Calculations on the reaction Si-H* + SiH3(NSi2H6) → Si-SiH3* + disilazane (ligand exchange on a hydrogen-ended surface) on Si(100)-(2×1) with a monolayer of hydrogen (one H on every dimerized Si) (in-plane supercell area of 1.18 nm²) with transition-state theory on rev-vdW-DF2//r2SCAN+rVV10 (remark: not checked against measurements) yield a log10 of the gas-surface reaction rate per available site (s⁻¹) at a reactant partial pressure of 1 Torr and 100 °C of -15.4, a log10 of the gas-surface reaction rate per available site (s⁻¹) at a reactant partial pressure of 1 Torr and 200 °C of -12.1, a log10 of the gas-surface reaction rate per available site (s⁻¹) at a reactant partial pressure of 1 Torr and 300 °C of -10.0, a log10 of the gas-surface reaction rate per available site (s⁻¹) at a reactant partial pressure of 1 Torr and 400 °C of -8.5, a log10(k_f/s⁻¹) at 100 °C starting from the adsorbed pre-reaction complex of -9.1 and a log10(k_f/s⁻¹) at 200 °C starting from the adsorbed pre-reaction complex of -4.6.
With transition-state theory on r2SCAN+rVV10, we obtain for the reaction O-WF5* + AlHMe2 → O-WHF4* + AlMe2F (ligand swap with a co-reactant; following O-H* + WF6 → O-WF5* + HF; the grafted W is bonded to one O of the surface) on α-cristobalite SiO2(101) with 4.9 Q3 silanols (single Si-OH) per nm² (A = 1.63 nm² per surface cell) (remark: not checked against measurements; the products lie above the transition state) a log10 of the rate in s⁻¹ per unoccupied site for gas-phase reactant at 1 Torr crossing the barrier at 400 °C of 4.4, a lg(k/s⁻¹), adsorbed state → TS, at 100 °C of 4.0, a lg(k/s⁻¹), adsorbed state → TS, at 200 °C of 5.7, a lg(k/s⁻¹), adsorbed state → TS, at 300 °C of 6.8 and a lg(k/s⁻¹), adsorbed state → TS, at 400 °C of 7.6.